| formula | system | method | remark | result |
|---|---|---|---|---|
| β-trisilicon tetranitride | Si-H pair (Si_{N}–H_{i}), on N bonded to 3 Si at 1.74 Å on average, magnetization 1 μB per cell at charge -1 and 0 μB per cell at charge -2, not the lowest-energy form at charge -2 | r2SCAN | one charge is never the lowest (negative U); the pair isn't bound at some charges; this method missed its lab check | double acceptor level (-1/-2) above Ev 3.78 eV; double acceptor level (-1/-2) below Ec 1.20 eV |
| amorphous Ga2O3 | O atom (bonded to 3 Ga at 1.86 to 1.92 Å) (the higher in coupling of 2 such), defect-free, quenched sample 7 | HSE06 on r2SCAN geometries | such values missed their lab check; a learned potential made the glass | ¹⁷O quadrupole coupling constant (C_Q) 7.54 MHz |
| amorphous indium gallium zinc oxide with an atomic ratio of In:Ga:Zn = 2:1:3 | Zn atom (bonded to 4 O; 2.57 Å from the defect) at an O vacancy (charge +2; the missing O was bonded to 2 In and 1 Zn; nearest metals Zn at 2.4 Å, Zn at 2.6 Å, In at 2.7 Å, In at 3.0 Å and In at 3.1 Å) | HSE06 on r2SCAN geometries | such values missed their lab check; a learned potential made the glass | electric quadrupole interaction constant C_Q(⁶⁷Zn) 17.7 MHz |
| diamond (carbon) | Be-Sn pair (Be_{C}–Sn_{C}), charge +1, spin 1/2, about Cs symmetry, nucleus: C with 3 C at 1.52 to 1.56 Å, 1 Be at 1.70 Å and 1 Sn at 2.25 Å, 3.11 Å from the atom with the most spin, mean of 2 alike | DD-PBE0 on HSE06 geometries | - | carbon-13 contact hyperfine coupling 21.0 MHz; dipolar ¹³C hyperfine coupling constant T (A∥ = a_iso + 2T) 9.65 MHz; spin-up minus spin-down electron count in the atom's Voronoi cell 0.074 electrons |